Calculated properties

| formula | system | theory | remark | ground-state q_Bader(Al) [e] | Bader charge on Al in the core-hole state, including the charge of the hole [e] |
|---|---|---|---|---|---|
| F-covered AlN(0001) (3 F per 4 topmost Al) | surface Al atom (bonded to 3 N and F; 1.8 Å below the adsorbate-free surface's top heavy atom) beside intact adsorbed ZrCl4, adsorption density 1.00 nm⁻² | r2SCAN on r2SCAN+rVV10 geometries | the slab has an unscreened polarization field; a bond of the surface opens | 2.43 | 2.69 |